## rhombohedral MnFe2TiO6 (space group R3, #146)
r²SCANh results
maximum atomic magnetic moment μ_max: 3.96 Bohr magnetons
saturation magnetic polarisation Js: 0.57 T
magnetic energy difference ΔE = E_other − EFM (lowest-energy other order): -163 meV per magnetic atom

## tetragonal neptunium tetraboride (space group P4/mbm, #127)
r²SCAN results
maximum atomic magnetic moment μ_max: 3.31 Bohr magnetons
saturation magnetic polarisation Js: 0.00 T
magnitude of the spin polarization at the Fermi level: 0.00 %
magnetic energy difference ΔE = E_other − EFM (lowest-energy other order): -158 meV per magnetic atom

## orthorhombic Ba2CuF6 (space group Cmce, #64)
r²SCAN+U+rVV10 results
remark: the magnetic order is undecided
maximum atomic magnetic moment μ_max: 0.79 Bohr magnetons
saturation magnetic polarisation Js: 0.09 T
magnetic energy difference ΔE = E_other − EFM (lowest-energy other order): 0.0 meV per magnetic atom

## α-ferric oxide
r²SCAN+U results
maximum atomic magnetic moment μ_max: 3.89 Bohr magnetons
saturation magnetic polarisation Js: 0.00 T
magnetic energy difference ΔE = E_other − EFM (lowest-energy other order): -254 meV per magnetic atom
measured: ordered moment 4.9 μB (α, for Fe, 4.2 K), saturation magnetisation 0.00314 T (α (hematite, corundum type), weak moment of canted antiferromagnet)

## GdCmCd4 (space group P6/mmm)
r²SCAN results
maximum atomic magnetic moment μ_max: 7.35 Bohr magnetons
saturation magnetic polarisation Js: 1.21 T
magnitude of the spin polarization at the Fermi level: 27 %
magnetic energy difference ΔE = E_other − EFM (lowest-energy other order): 5 meV per magnetic atom

## orthorhombic MnGeO4 (space group Pmn21, #31)
HSEsol results
maximum atomic magnetic moment μ_max: 2.52 Bohr magnetons
saturation magnetic polarisation Js: 0.00 T
magnetic energy difference ΔE = E_other − EFM (lowest-energy other order): -19 meV per magnetic atom

## monoclinic chromium(II) diphosphate (space group C2/c, #15)
r²SCAN+U results
maximum atomic magnetic moment μ_max: 3.07 Bohr magnetons
saturation magnetic polarisation Js: 0.00 T
magnetic energy difference ΔE = E_other − EFM (lowest-energy other order): -8 meV per magnetic atom

## tetragonal FeAlGe (space group I4mm, #107)
r²SCAN results
maximum atomic magnetic moment μ_max: 1.56 Bohr magnetons
saturation magnetic polarisation Js: 0.00 T
magnitude of the spin polarization at the Fermi level: 0.00 %
magnetic energy difference ΔE = E_other − EFM (lowest-energy other order): -16 meV per magnetic atom

## trigonal VFe2Al3 (space group P-3m1, #164)
r²SCAN results
maximum atomic magnetic moment μ_max: 2.12 Bohr magnetons
saturation magnetic polarisation Js: 0.00 T
magnitude of the spin polarization at the Fermi level: 0.00 %
magnetic energy difference ΔE = E_other − EFM (lowest-energy other order): -137 meV per magnetic atom

## Ni4Nb2O9 (space group Pnna)
r²SCAN+U results
maximum atomic magnetic moment μ_max: 1.68 Bohr magnetons
saturation magnetic polarisation Js: 0.00 T
magnetic energy difference ΔE = E_other − EFM (lowest-energy other order): -15 meV per magnetic atom

## triclinic Tl3Cu2V2O8 (space group P-1, #2)
r²SCAN+U results
maximum atomic magnetic moment μ_max: 0.68 Bohr magnetons
saturation magnetic polarisation Js: 0.00 T
magnetic energy difference ΔE = E_other − EFM (lowest-energy other order): -1.7 meV per magnetic atom

## orthorhombic Co3Ge2 (space group Pnma, #62)
r²SCAN results
maximum atomic magnetic moment μ_max: 1.34 Bohr magnetons
saturation magnetic polarisation Js: 0.00 T
magnitude of the spin polarization at the Fermi level: 0.00 %
magnetic energy difference ΔE = E_other − EFM (lowest-energy other order): -46 meV per magnetic atom

## orthorhombic Cu3NiPd2O6 (space group Pmna, #53)
r²SCAN results
maximum atomic magnetic moment μ_max: 0.58 Bohr magnetons
saturation magnetic polarisation Js: 0.00 T
magnetic energy difference ΔE = E_other − EFM (lowest-energy other order): -43.3 meV per magnetic atom

## tetragonal NaFeNb2O6 (space group P42/nmc, #137)
r²SCAN results
maximum atomic magnetic moment μ_max: 3.34 Bohr magnetons
saturation magnetic polarisation Js: 0.37 T
magnitude of the spin polarization at the Fermi level: 45 %
magnetic energy difference ΔE = E_other − EFM (lowest-energy other order): 5 meV per magnetic atom

## hexagonal NaMoO2 (space group P63/mmc, #194)
r²SCAN+U results
maximum atomic magnetic moment μ_max: 1.75 Bohr magnetons
saturation magnetic polarisation Js: 0.00 T
magnetic energy difference ΔE = E_other − EFM (lowest-energy other order): -131 meV per magnetic atom

## Fe2Ni3Al (space group Cmmm)
r²SCAN results
maximum atomic magnetic moment μ_max: 2.87 Bohr magnetons
saturation magnetic polarisation Js: 1.18 T
magnitude of the spin polarization at the Fermi level: 46 %
magnetic energy difference ΔE = E_other − EFM (lowest-energy other order): 30 meV per magnetic atom